| compound | space group | system | theory | remark | result |
|---|---|---|---|---|---|
| zinc-blende GaAs | - | Te–Be complex (Te_As–Be_Ga), charge 0, atom: Te with 1 Be at 2.51 Å and 3 Ga at 2.67 Å, part of the defect | r2SCAN meta-GGA | - | QTAIM atomic charge of Te in the ground state -0.66 e |
| (101) face of alpha-cristobalite SiO2 carrying 4.9 hydroxyls per square nanometre as single silanols | - | Te atom (in C3H9ClSbSiTe; bonded to Si and Sb) of the adsorbed product of the step O-SbCl2* + Te(SiMe3)2 → O-SbCl(Te(SiMe3))* + SiMe3Cl (earlier: SbCl3 binds at O-H and loses Cl as HCl), surface coverage 0.61 nm⁻² | r2SCAN on r2SCAN+rVV10 geometries | the product may have lower forms | atoms-in-molecules (AIM) charge on Te in the ground state -0.70 e |
| zinc-blende CdTe | F-43m | Ag on Cd's site next to P on Te's site, charge +2, atom: Te with 1 P at 2.58 Å and 3 Cd at 2.86 to 2.96 Å, 2.6 Å from the defect | r2SCAN meta-GGA | - | QTAIM atomic charge of Te in the ground state -0.32 e; Bader charge difference Δq of Te (defective minus pristine crystal) 0.28 e |